| compound | system | functional | remark | result |
|---|---|---|---|---|
| amorphous In-Ga mixed oxide with a molar In-to-Ga ratio of 3:1 | O atom (bonded to 3 In and 1 Ga at 2.04 to 2.24 Å), defect-free, quenched sample 6 | HSE06 on r2SCAN geometries | such values missed their lab check; a learned potential made the glass | ¹⁷O quadrupolar coupling constant C_Q -2.63 MHz |
| Ni at the coincidence interface of Ru(0001) with Si-terminated 3C-SiC(111) | one solute atom per 0.76 nm², matched at 4:3 surface cells, rotated by 30°, SiC strained by 1.4% and 1.4% | DFT (PBEsol) | the same calculation in r2SCAN missed its lab check; an idealized interface, with no sites tried inside the SiC; includes a transfer of charge that parted faces wouldn't have | Rice-Wang ΔW_sep per solute, solute retained on the cleaved SiC surface (< 0 embrittling) 0.33 eV |